Computed values

| Compound | Space group | Case | Functional | Remark | Result |
|---|---|---|---|---|---|
| Hf2Al | I4/mcm | - | rev-vdW-DF2 | - | minimum Al-Al distance 2.603 Å; d_min(Al-Hf) 2.897 Å; minimum Hf-Hf distance 2.908 Å |
| aqueous-phase scission of the silicon–nitrogen bond in Si(CH3)(OH)2-NHSiH3 (a molecular model for SiCN) by the OH⁻ ion | - | plus 3 explicit H2O, etchant conc. 1 M, proceeding associatively | r²SCAN-D4/SMD//B3LYP-D4 | this method missed its lab check; the change with temperature is unreliable; ωB97M-V's Si-N barriers are far below those from measured etch rates | lg(k/s⁻¹) per bond from Eyring theory at 80 °C and c(etchant) = 1 mol/L 2.5 |